Computed values

monoclinic Cu$_{2}$SnSeS$_{2}$ [Cc, No. 9] / PBEsol / bulk modulus B: 74 GPa
monoclinic CdGePSb [Pc, No. 7], P1-type order, 50% pairs of dissimilar atoms / MACE-MPA-0+D3(BJ) (machine-learned potential) / atomic volume: 26.1 Å³ per atom